Relaxed structures from a DFT study of perovskite SrZrO3 with 1 Mg for Zr and 1 W for Zr in 8 formula units; lowest arrangement found, stress-free

They can include metastable forms, forms that only their symmetry keeps from distorting, and reference structures, such as a clean host or a free molecule. Many lattices were held, and may come from another functional. Learned potentials proposed many of the starting structures, and made any amorphous part.

A crystal, started in the perovskite structure (MgSr8WZr6O24), relaxed in PBEsol with the lattice free:
{"group": "P-1", "cell": {"a": 8.114, "b": 8.121, "c": 8.134, "alpha": 89.92, "beta": 89.98, "gamma": 89.61}, "sites": [["Mg", "1a", 0, 0, 0], ["O", "2i", 0.024, 0.9699, 0.2706], ["O", "2i", 0.0306, 0.2503, 0.0276], ["O", "2i", 0.0308, 0.2368, 0.4714], ["O", "2i", 0.0524, 0.4805, 0.7467], ["O", "2i", 0.2367, 0.969, 0.5307], ["O", "2i", 0.2476, 0.531, 0.4498], ["O", "2i", 0.2505, 0.9695, 0.9692], ["O", "2i", 0.2509, 0.5317, 0.0459], ["O", "2i", 0.4605, 0.0368, 0.2534], ["O", "2i", 0.4665, 0.2478, 0.5487], ["O", "2i", 0.4672, 0.5559, 0.7495], ["O", "2i", 0.4678, 0.2511, 0.9542], ["Sr", "2i", 0.2278, 0.7486, 0.7654], ["Sr", "2i", 0.2321, 0.2272, 0.765], ["Sr", "2i", 0.2562, 0.2652, 0.2392], ["Sr", "2i", 0.2634, 0.7668, 0.2396], ["W", "1b", 0, 0, 0.5], ["Zr", "1c", 0, 0.5, 0], ["Zr", "1d", 0.5, 0, 0], ["Zr", "1e", 0.5, 0.5, 0], ["Zr", "1f", 0.5, 0, 0.5], ["Zr", "1g", 0, 0.5, 0.5], ["Zr", "1h", 0.5, 0.5, 0.5]]}

A crystal, started in the perovskite structure (MgSr8WZr6O24), relaxed in r2SCAN+rVV10 with the lattice free:
{"group": "P-1", "cell": {"a": 8.127, "b": 8.135, "c": 8.149, "alpha": 89.93, "beta": 89.98, "gamma": 89.78}, "sites": [["Mg", "1a", 0, 0, 0], ["O", "2i", 0.0217, 0.9746, 0.2705], ["O", "2i", 0.027, 0.2495, 0.0239], ["O", "2i", 0.0311, 0.2363, 0.4753], ["O", "2i", 0.0515, 0.483, 0.7466], ["O", "2i", 0.2361, 0.9686, 0.5274], ["O", "2i", 0.2475, 0.5306, 0.45], ["O", "2i", 0.2496, 0.9727, 0.9732], ["O", "2i", 0.2509, 0.5281, 0.046], ["O", "2i", 0.4654, 0.0387, 0.2534], ["O", "2i", 0.4661, 0.5548, 0.7495], ["O", "2i", 0.4664, 0.2476, 0.5483], ["O", "2i", 0.471, 0.2509, 0.9542], ["Sr", "2i", 0.2298, 0.7512, 0.7656], ["Sr", "2i", 0.2331, 0.2295, 0.7649], ["Sr", "2i", 0.2542, 0.2621, 0.2387], ["Sr", "2i", 0.2597, 0.7663, 0.2387], ["W", "1b", 0, 0, 0.5], ["Zr", "1c", 0, 0.5, 0], ["Zr", "1d", 0.5, 0, 0], ["Zr", "1e", 0.5, 0.5, 0], ["Zr", "1f", 0.5, 0, 0.5], ["Zr", "1g", 0, 0.5, 0.5], ["Zr", "1h", 0.5, 0.5, 0.5]]}

A crystal, started in the perovskite structure (MgSr8WZr6O24), relaxed in LDA with the lattice free:
{"group": "P-1", "cell": {"a": 8.043, "b": 8.052, "c": 8.057, "alpha": 89.9, "beta": 89.96, "gamma": 89.58}, "sites": [["Mg", "1a", 0, 0, 0], ["O", "2i", 0.0241, 0.9701, 0.2693], ["O", "2i", 0.0311, 0.2495, 0.028], ["O", "2i", 0.0328, 0.2372, 0.4714], ["O", "2i", 0.055, 0.4807, 0.7469], ["O", "2i", 0.237, 0.9669, 0.5312], ["O", "2i", 0.2477, 0.533, 0.4475], ["O", "2i", 0.2497, 0.969, 0.9687], ["O", "2i", 0.2508, 0.5324, 0.048], ["O", "2i", 0.4591, 0.0381, 0.2532], ["O", "2i", 0.4642, 0.2479, 0.5507], ["O", "2i", 0.4666, 0.5588, 0.7495], ["O", "2i", 0.4672, 0.251, 0.9521], ["Sr", "2i", 0.2266, 0.7488, 0.7652], ["Sr", "2i", 0.2307, 0.2259, 0.7651], ["Sr", "2i", 0.2564, 0.2663, 0.2395], ["Sr", "2i", 0.2641, 0.7684, 0.2394], ["W", "1b", 0, 0, 0.5], ["Zr", "1c", 0, 0.5, 0], ["Zr", "1d", 0.5, 0, 0], ["Zr", "1e", 0.5, 0.5, 0], ["Zr", "1f", 0.5, 0, 0.5], ["Zr", "1g", 0, 0.5, 0.5], ["Zr", "1h", 0.5, 0.5, 0.5]]}
